{"compound": "Sc3ZnGa2", "space_group": "P4/mmm", "system": "V_Ga^0 defect, 24-atom cell, from the pure elements", "method": "DFT-HSE06", "remark": "doubtful: it includes the strain energy of another functional's geometry", "formation enthalpy [eV]": 1.5}
{"compound": "Cs2Rb2OBr2", "space_group": "I4/mmm", "system": "F substituting for O, 1 in 5", "method": "DFT-r2SCAN", "computed largest energy gap near the Fermi level [eV]": 1.359, "computed E_gap (HOMO-LUMO) [eV]": 0.000}
{"compound": "Sr2GdRuO6", "space_group": "P21/c", "system": "V_Ru^0 defect, 40-atom cell, from the pure elements", "method": "SevenNet-l3i5+D3(BJ) (machine-learned potential)", "remark": "not the ground state", "formation enthalpy [eV]": 8.4}
{"compound": "ZnTiO3 (zinc metatitanate)", "space_group": "Cmc21", "system": "(110) surface plane, 11.8 Å film", "method": "DFT-r2SCAN", "valence band maximum below the vacuum level [eV]": 7.3}
{"compound": "CdHgZnSe3", "space_group": "Cm", "system": "(010) surface plane, 10.5 Å film", "method": "DFT (LDA)", "remark": "doubtful: it includes the strain energy of another functional's geometry", "E_surf [J m-2]": 0.5}
{"compound": "In4Se3S", "system": "2D form", "method": "HISS+SOC", "computed band-gap energy [eV]": 2.7}
{"compound": "FeSn2 (iron distannide)", "space_group": "Fmmm", "method": "DFT (LDA)", "D(E) averaged from about 0.4 eV below to about 0.4 eV above E_F [states/eV per atom]": 0.536, "maximum local spin moment [μB]": 1.942, "lab value": "FeSn2 (C16 (CuAl2 type), I4/mcm): ordered moment 1.64 μB (for Fe, 5 K)"}
{"compound": "PtCu2", "space_group": "I41/amd", "system": "(001) surface plane, 16.7 Å film", "method": "DFT-r2SCAN", "WF [eV]": 5.3}
{"compound": "LaZr2NbO8", "space_group": "I-4", "system": "neutral Li interstitial, 24-atom cell", "method": "TPSS", "net spin magnetization integrated over the cell [μB]": 1, "maximum local spin moment [μB]": 0.300}
{"compound": "La2YCo9", "space_group": "C2/m", "method": "DFT-r2SCAN", "D(E) averaged from about 0.4 eV below to about 0.4 eV above E_F [states/eV per atom]": 0.837, "near-E_F spin polarization [%]": -47.35, "maximum local spin moment [μB]": 1.893}
{"compound": "Ca2PtSi", "space_group": "R3m", "system": "Al_Pt defect, 1 in 7", "method": "HSEsol", "D(E) averaged from about 0.4 eV below to about 0.4 eV above E_F [states/eV per atom]": 0.497}
{"compound": "Li4SrAs2", "space_group": "R-3m", "method": "DFT-HSE06", "formation enthalpy [eV/atom]": -1.0}
{"compound": "ScZrZn2", "space_group": "P4/mmm", "method": "DFT-r2SCAN", "lattice parameter a [Å]": 3.278, "c lattice constant [Å]": 6.836}
{"compound": "HfVO4", "space_group": "P2/c", "method": "MACE-MPA-0 (machine-learned potential)", "Hill shear modulus [GPa]": 78.63, "Young's modulus (Voigt–Reuss–Hill average) [GPa]": 202.9, "Hill-averaged Poisson ratio": 0.290, "longitudinal wave speed c_L in a polycrystal [km s⁻¹]": 5.917, "aggregate shear-wave velocity V_S [km s⁻¹]": 3.217, "θ_D^el [K]": 485.1}
{"compound": "H2MnPCO6", "space_group": "C2/m", "method": "HISS", "computed largest energy gap near the Fermi level [eV]": 5.361, "computed E_gap (HOMO-LUMO) [eV]": 5.361, "maximum local spin moment [μB]": 4.488}
{"compound": "CuAgCdSiTe4", "space_group": "C2", "method": "HSEsol", "remark": "doubtful: it includes the strain energy of another functional's geometry", "Cu2CdSiTe4–Ag2CdSiTe4 mixing energy (I-42m endmembers as reference) [meV atom⁻¹]": 0.526}
{"compound": "Ni3AgIn2", "space_group": "P-6m2", "method": "DFT (LDA)", "D(E) averaged from about 0.4 eV below to about 0.4 eV above E_F [states/eV per atom]": 0.745}
{"compound": "Hf2SnS5Se", "system": "Se_S^0 defect (site 2 of 5) in a sheet, 27-atom cell", "method": "DFT (LDA)", "EA [eV]": 5.8}
{"compound": "Ca2Pt2Cd", "space_group": "Immm", "method": "DFT-r2SCAN", "formation enthalpy [eV/atom]": -0.9}
{"compound": "Mn3C2", "space_group": "R-3c", "system": "(0001) surface plane, 6.6 Å film", "method": "DFT-PBEsol", "WF [eV]": 5.3}
{"compound": "RhNbO4", "space_group": "P2/c", "system": "(010) surface plane, 5.7 Å film", "method": "HISS", "computed minimum direct band gap [eV]": 3.791}
{"compound": "PdSnS", "space_group": "P213", "method": "DFT-HSE06", "computed largest energy gap near the Fermi level [eV]": 0.344, "computed E_gap (HOMO-LUMO) [eV]": 0.344}
{"compound": "Sr2P2O7 (strontium pyrophosphate)", "space_group": "C2/m", "method": "AM05", "harmonic average of the effective mass of holes over crystal directions [m₀]": 2.598}
{"compound": "PdFePt5", "space_group": "Cm", "method": "DFT-PBEsol", "computed band-gap energy [eV]": 0.0}